| Formula | Symmetry | System | Theory | Remark | Result |
|---|---|---|---|---|---|
| alpha-germanium | - | (S_Ge–O_i) defect complex, 0 charge state, lattice parameters fixed at experimental values | DFT-r2SCAN | - | QTAIM charge of a single Ge atom 1.7 Å away from the defect centre 0.85 e; Bader charge of one Ge atom 2.6 Å from the defect center (lower value of the 2 types at that distance) 0.07 e; Ge QTAIM charge (single atom, 2.6 Å from the defect centre, higher-valued of 2 site types there) 0.27 e; QTAIM charge of a single Ge atom 3.3 Å away from the defect centre 0.26 e; QTAIM charge of a single Ge atom 3.5 Å away from the defect centre -0.01 e; QTAIM charge of a single Ge atom 3.6 Å away from the defect centre 0.55 e |
| cubic ruthenium aluminide | Pm-3m, cubic | germanium on an aluminum site at an antiphase domain boundary lying on (110), 1/2[1-11] translation, with the structure then moved off ideal parallel to the fault plane | DFT-r2SCAN | - | Bader charge on Ge at the site closest to the fault plane 0.14 e; nearest-neighbour distance of Ge at the site closest to the fault plane 2.5 Å; nearest-neighbor distance of Ge far from the fault 2.554 Å; ΔV_rel at a site remote from the fault plane 0.1 Å3 |
| hexagonal gallium nitride | P6_3mc, hexagonal | germanium replacing gallium at the prismatic stacking fault on the (11-20) plane, fault vector 1/2[1-101], defect charge q = +1 | DFT-r2SCAN | - | Bader charge on Ge at the site closest to the fault plane 2.03 e; nearest-neighbour distance of Ge at the site closest to the fault plane 1.861 Å; net atomic charge of Ge from Bader analysis, far from the fault 2.07 e; nearest-neighbor distance of Ge far from the fault 1.879 Å |
| Si0.5Ge0.5(100)-(2×1), with one H on each dimer atom | - | surface Ge atom (bonded to H, Si and Ge, and to O of the adsorbate; level with the adsorbate-free surface's top heavy atom) beside reacted O3 (split into O (on Si) and O2 (on Ge and Si)), coverage 0.82 per nm² | r²SCAN on r²SCAN+rVV10 geometries | one random arrangement of the alloy; other products may be lower | Bader atomic charge q(Ge) in the electronic ground state 0.76 e; Bader charge on core-ionised Ge, counting the hole's positive charge 0.51 e |
| argutite (germanium dioxide) | - | (N_O–N_O) defect complex, charge state +2 | DFT-r2SCAN | - | QTAIM charge of a single Ge atom 1.9 Å away from the defect centre 2.47 e; QTAIM charge of a single O atom 2.3 Å away from the defect centre -1.24 e; QTAIM charge of a single Ge atom 2.4 Å away from the defect centre 2.49 e; QTAIM charge of a single O atom 2.4 Å away from the defect centre -1.28 e; QTAIM charge of a single O atom 2.5 Å away from the defect centre -1.25 e; QTAIM charge of a single Ge atom 2.6 Å away from the defect centre 2.53 e |
| O-precovered Ru(0001) (0.25 ML, hcp sites, 2×2) | - | Ge atom (in Cl2Ge; bonded to 2 Cl, and to O and Ru of the surface) of reacted GeCl4 (split into Cl2Ge (on O and Ru) and 2 × Cl (on Ru)), coverage 0.99 × 10¹⁴ cm⁻² | r²SCAN on r²SCAN+rVV10 geometries | other products may be lower | Bader atomic charge q(Ge) in the electronic ground state 1.34 e; Bader charge on core-ionised Ge, counting the hole's positive charge 1.32 e; adsorbate Bader electron gain in the core-hole state (overstates charge transfer) 0.91 |
| H–Si(100)(2×1) with one Si–H bond per dimer atom | - | Ge atom (in Cl3Ge; bonded to 3 Cl, and to Si of the surface) of reacted GeCl4 (split into Cl3Ge (on Si) and Cl (on Si)), coverage 0.85 × 10¹⁴ cm⁻² | r²SCAN on r²SCAN+rVV10 geometries | other products may be lower | Bader atomic charge q(Ge) in the electronic ground state 1.21 e; Bader charge on core-ionised Ge, counting the hole's positive charge 1.17 e; adsorbate Bader electron gain in the core-hole state (overstates charge transfer) 0.50 |
| alpha-quartz SiO2 | P3221 | Ge on Si's site next to P on Si's site, charge +1, atom: Ge with 4 O at 1.72 to 1.80 Å, part of the defect | DFT-r2SCAN | - | ground-state q_Bader(Ge) 2.59 e |